Computed values

PBEsol gives interfacial Al in the Mo(110)/N-TiN(111) coincidence interface (N-terminated TiN) (one solute atom per 0.98 nm², matched at 14:13 surface cells, rotated by 0.8°, TiN strained by 0.2% and -2.7%) (remark: not checked against measurements; an idealized interface, with no sites tried inside the TiN) a segregation energy from a substitutional site in bulk Mo (negative if bound) (most stable site) of -0.09 eV.
r2SCAN+rVV10 gives scandium-doped wurtzite AlN (12.5% of cation sites) (stress-free, one quasi-random Al42Sc6N48 cell) a longitudinal sound speed along c at open circuit of 10.19 km/s.
rev-vdW-DF2 predicts that the reaction Ni(CO)4* → Ni(CO)3* + CO* on Ni/Si-terminated NiSi(111) precovered with 2.6 H per nm² (1.16 nm² cell) (remark: this method missed its lab check on clean surfaces' barriers; an adsorbed state may be short-lived; only an estimate, as no saddle converged) has an activation barrier from the adsorbed reactant of 0.04 eV.
TASK predicts that H_i point defect near the interface of a-HfO$_2$ on a-SiO$_2$ (0.5 Å into the amorphous SiO2 from interface 2, bonded to 1 O at charge +1, bonded to 1 Si at charge -1) (remark: one site in one model; a metastable level in HSE06; the H stays a proton, with its electrons on the stack's own atoms; the same calculation in HSE06 missed its lab check) has a transition level above valence band of amorphous HfO2 (0/-1) of 1.93 eV.
ωB97M-V//ωB97X-D3(BJ) predicts that gaseous TiOBr (name: bromooxotitanium) (remark: not checked against measurements) has a vertical electron affinity of 1.34 eV, an adiabatic electron affinity of 1.47 eV and an anion vertical detachment energy of 1.57 eV.
harmonic transition-state theory on rev-vdW-DF2 gives TiF$_4$* → TiF$_3$* + F* on the Al-terminated Al$_3$Ti(110) surface (remark: this method missed its lab check on barriers) a log10 of the forward rate constant in s⁻¹ (200 °C) of 2.7, a log10 of the forward rate constant in s⁻¹ (300 °C) of 4.6, a log10 of the forward rate constant in s⁻¹ (400 °C) of 5.9, a log10 of the backward rate constant in s⁻¹ (300 °C, per site at unit coverages) of 11.3 and a log10 of the reaction probability per collision from the gas (300 °C) of 0.0.
r2SCAN+rVV10//rev-vdW-DF2 predicts that splitting of C$_2$H$_5$* into co-products CH$_3$* and CH$_2$* on the (111) face of nickel (remark: the same calculation in rev-vdW-DF2 missed its lab check) has an activation barrier from the adsorbed reactant of 1.10 eV.
optB88-vdW//rev-vdW-DF2 predicts that Ni(EtCp)2 adsorbed on Ni-terminated δ-Ni2Si(100) (axes b < a < c) (remark: the same calculation in rev-vdW-DF2 missed its lab check) has an adsorption energy (negative if bound) of -2.10 eV and a formation energy (against Ni(s), CH4(g) and H2(g)) of 12.96 eV.
RPBE//r2SCAN+rVV10 predicts that the reaction Ru(tmm)(CO)3 → Ru(tmm)(CO)2* + CO* (Ru(tmm)(CO)3 = tricarbonyl(trimethylenemethane)ruthenium) on bare Ru(0001) (1.01 nm² cell) (remark: r2SCAN+rVV10 missed its lab check on barriers; an unconfirmed saddle) has a transition-state energy (relative to the separated reactants) of -1.02 eV.
PBE0-D3(BJ)//ωB97X-D3(BJ) predicts that the gas-phase dissociative ionization e⁻ + PMe → P + CH3⁺ + 2 e⁻ (remark: not checked against measurements) has a thermochemical threshold energy at 0 K of 12.80 eV.
r2SCAN predicts that a fluorine interstitial defect in Ta (#229) (most stable site, F next to 6 Ta) has a shortest F-Ta distance of 2.07 Å and a distance of F from the nearest ideal Ta site of 1.65 Å.
ωB97M-V without VV10//ωB97X-D3(BJ) gives gaseous GeF3(NH2) (name: aminotrifluorogermane) a dipole moment of 3.35 D.